DFT results

crystal, case, theory, nuclear quadrupole coupling constant (NQCC) of gallium-69 [MHz], integrated spin magnetization in the atom's Voronoi volume [electrons]
gallium mononitride (GaN), "gallium–nitrogen divacancy, charge +1, spin 1/2, about C1 symmetry, nucleus: Ga with 4 N at 1.94 to 1.95 Å, 3.5 Å from the atom with the most spin", DD-PBE0 on HSE06 geometries, -2.27, -0.001